{"formula": "Co3Mn", "sg": "Pmm2", "xc": "MEAM (force field)", "bulk elastic modulus [GPa]": 188}